Simulation summary

monoclinic HfO2 (P21/c), S on O's site next to a vacancy of Hf, charge -1, spin 1/2, on the O site with 3 Hf at a mean 2.08 Å, about C1 symmetry, nucleus: O with 1 S at 1.61 Å and 2 Hf at 2.12 to 2.32 Å, 1.61 Å from the atom with the most spin by DD-PBE0 on HSE06 geometries (remark: this charge is never the stable one) → ¹⁷O isotropic hyperfine coupling constant -9.61 MHz, axial component of the ¹⁷O hyperfine tensor, (A∥ − A<sub>iso</sub>)/2 -16.7 MHz, oxygen-17 quadrupole coupling constant (QCC) -9.46 MHz, Voronoi atomic spin population ρ 0.096 electrons
isolated slab with 6 metal-atom layers built from bulk P21/c Hf<sub>0.5</sub>Zr<sub>0.5</sub>O<sub>2</sub> in the (001) orientation, Hf and Zr on alternating planes, 2×1 lateral cell, bare faces, 2 In_Hf + 1 V_O in each 53 Å² cell, dopants in the outermost cation plane of the face that had the lower vacuum level prior to doping by one-shot HSE06 on r²SCAN+rVV10 orbitals and geometries (remark: not checked against measurements) → E<sub>sol</sub> per In (bixbyite In<sub>2</sub>O<sub>3</sub> → monoclinic HfO<sub>2</sub>) 0.002 eV per In
reaction Ni(dmap)2* → Ni(dmap)* + dmap* on Al/Ni-terminated NiAl(110) precovered with 1.8 dmap per nm², 1.64 nm² cell, dmap: 1-dimethylamino-2-propoxide by harmonic transition-state theory on r²SCAN+rVV10//rev-vdW-DF2 (remark: the same calculation in rev-vdW-DF2 missed its lab check on clean surfaces' barriers; the layer rearranges into a higher form than its reference, and a lower one may exist; the search may have missed a lower arrangement of the layer; DFT didn't follow the whole path; may be too fast, as any rise to the separated fragments isn't counted) → log₁₀ of the forward rate constant k<sub>f</sub> (s⁻¹) at 200 °C 6.6, log₁₀ of the forward rate constant k<sub>f</sub> (s⁻¹) at 300 °C 7.7, log₁₀ of the forward rate constant k<sub>f</sub> (s⁻¹) at 400 °C 8.4
diffusion of the pair of substitutional Ag and a vacancy on Si sites along the (211) twin boundary in C11b WSi2 by r2SCAN (remark: not checked against measurements) → activation energy for migration along [1-20] 2.12 eV, activation energy for migration along [21-5] 2.12 eV, lowest activation energy for migration along the boundary minus that in the bulk 1.29 eV
elementary step SiH<sub>2</sub>Cl<sub>2</sub>* → SiH<sub>2</sub>Cl* + Cl* on CoSi(100) (Co/Si termination, CH<sub>2</sub>CHCH<sub>2</sub> precoverage 3.4 nm⁻²), supercell area of 1.17 nm² by r²SCAN+rVV10//rev-vdW-DF2 (remark: the same calculation in rev-vdW-DF2 missed its lab check on clean surfaces' barriers; the layer rearranges into a higher form than its reference, and a lower one may exist; the saddle has no imaginary mode on a rigid slab; the slab's lower magnetic state isn't used) → E<sub>TS</sub> − E(separately adsorbed products) 1.04 eV
monoclinic Ga<sub>2</sub>O<sub>3</sub>, Br<sub>O</sub>, charge +2, spin 1/2, on the O site with 3 Ga at a mean 1.91 Å, about C1 symmetry, nucleus: O with 3 Ga at 1.85 to 1.92 Å, 2.82 Å from the atom with the most spin by r²SCAN on HSE06 geometries (remark: this charge is never the stable one) → oxygen-17 quadrupole coupling constant (QCC) 6.59 MHz, Voronoi atomic spin population ρ 0.036 electrons
GaAs (F-43m, no. 216), interstitial Ni at the As core of the vacancy-type Frank partial dislocation, (111) stacking fault bounded by a 1/3⟨111⟩ partial running along ⟨110⟩, minimum-energy core found, linear defect density 1 per 16.0 Å by HSE06 on r²SCAN geometries (remark: the same calculation in r2SCAN missed its lab check in Si; the clean core has a lower form, which was corrected for) → binding energy to the dislocation in charge state 0 (positive = attractive) 0.93 eV
gas-phase adduct of Mo(OH)<sub>2</sub>F<sub>4</sub> with H<sub>2</sub>O preceding protonolysis to Mo(OH)<sub>3</sub>F<sub>3</sub> and HF, multiplicity = 1 by r²SCAN-D4//ωB97X-D3(BJ) (remark: not checked against measurements) → ΔH(298 K) relative to separated reactants -49.6 kJ/mol
transition state of the gas-phase protolysis Ti(CH3)2Cp2 + HCOOH → Ti(HCOO)(CH3)Cp2 + CH4, S = 0 pathway by ωB97X-D3(BJ) → d(H–C) of the forming bond 1.32 Å, MBO of the forming H–C bond 0.51
the reaction Mo((CH3)3CN)2Cl2* → Mo((CH3)3CN)Cl2* + (CH3)3CN* on Mo(110) precovered with 14.3 Zn per nm², 1.75 nm² cell by harmonic transition-state theory on optB88-vdW//rev-vdW-DF2 (remark: the same calculation in rev-vdW-DF2 missed its lab check on clean surfaces' barriers; an adsorbed state may be short-lived; the barrier may be far too high, as the top wasn't joined to the reactant; no saddle, as the path falls straight to the products; may be too fast, as any rise to the separated fragments isn't counted) → log₁₀ of the forward rate constant k<sub>f</sub> (s⁻¹) at 200 °C 0.6, log₁₀ of the forward rate constant k<sub>f</sub> (s⁻¹) at 300 °C 2.6, log₁₀ of the forward rate constant k<sub>f</sub> (s⁻¹) at 400 °C 4.0
short-circuited TiN(111)/Pca2_1-Hf<sub>0.5</sub>Zr<sub>0.5</sub>O<sub>2</sub>(001)/TiN(111) heterostructure with each electrode terminated by its Ti plane, 8 cation planes thick, ordered alloy, rock-salt TiN strained to fit the film, abrupt single-domain model, polarization counted from cubic fluorite, with Ta in place of the metal of the electrode's first plane at its top interface, polarized away from the top interface, at the interface that the polarization points away from by r²SCAN+rVV10 (remark: not checked against measurements; the film became distorted at an interface) → 2D density of Hf(film)···Ta(electrode) close contacts 13.9 per nm², d<sub>min</sub>(Hf_film–Ta_electrode) 3.00 Å, average Hf(film)–Ta(electrode) bond length 3.54 Å
GaN, In<sub>Ga</sub>-Mg<sub>Ga</sub> associate, charge -1, atom: In with 4 N at 2.08 to 2.13 Å, part of the defect by PBEsol ΔSCF on r²SCAN geometries (remark: such values missed their lab check, which had only other elements) → In 3d core-level shift with respect to In_Ga in the 0 charge state -0.46 eV